PBEsol run on BT2 (BaTi2O5) in C2/m, +3% biaxial strain in the (001) plane finished: calculated direct band gap = 2.282 eV
r2SCAN run on Ba2GeO6Pb in P4/mmm finished: density ρ = 7.773 g/cm³, average distance from each atom to its closest neighbor = 2.152 Å, lattice constant a = 5.775 Å, cell parameter along the c axis = 4.167 Å, Ge-site bond length averaged over the 6 nearest neighbours = 1.961 Å
PBE run on Al4As3Sb in Cm, +0.5% biaxial strain in the (010) plane finished: lattice constant a = 13.80 Å, b = 4.132 Å, cell parameter along the c axis = 7.209 Å, density ρ = 3.729 g/cm³, average distance from each atom to its closest neighbor = 2.511 Å, smallest first-neighbour distance of arsenic = 2.472 Å
optB88-vdW run on AgLi5O2S in P4/mmm finished: bulk elastic modulus = 51 GPa
r2SCAN run on MgNaP in P4/nmm finished: bulk elastic modulus = 41 GPa
PBE run on C2Cr4SnZn in P-6m2 finished: magnetization M = 0.14 Bohr magnetons per atom
LDA (VWN) run on L1₁-ordered CuPt, +2% uniaxial strain along [0001] finished: electronic DOS in a window of about ±0.2 eV centered on the Fermi energy = 0.432 states/eV per atom, mean carrier speed at the Fermi energy = 7.494 10⁵ m/s
PBE run on YScAl4N6 in Cm, +0.75% biaxial strain in the (001) plane finished: volume = 10.3 Å³/atom
PBE+U run on F6FeK2Mg in Cmmm finished: magnetization M = 0.40 Bohr magnetons per atom
PBEsol run on F6GeKNa in F-43m, -1% biaxial strain in the (001) plane finished: volume = 14.9 Å³/atom
PET-OMAD-S (machine-learned potential) run on AuCs3S in P6_3/mmc finished: volume = 48.6 Å³/atom
PBEsol run on CoFeLa2O6 in C2/c finished: electronic DOS in a window of about ±0.4 eV centered on the Fermi energy = 0.506 states/eV per atom, spin polarization around the Fermi energy = -55.41 %, largest local spin magnetic moment μ_spin = 3.001 μB, total energy with respect to the P-1-ordered phase = 13.13 meV per atom
GW (G₀W₀@PBE) run on hexagonal lanthanum oxysulphide in P-3m1 finished: calculated band gap = 4.99 eV
r2SCAN+rVV10 run on tin(II) oxide (SnO) in P6_3mc finished: relative energy E_rel (reference: P4/nmm structure) = 571.1 meV per atom
PBE run on TlGaF4 in I-4m2 finished: E_form = -2.30 eV atom⁻¹
PBE run on Ge2Si in P3m1 finished: lattice constant a = 3.995 Å, cell parameter along the c axis = 9.776 Å, density ρ = 4.260 g/cm³, average distance from each atom to its closest neighbor = 2.432 Å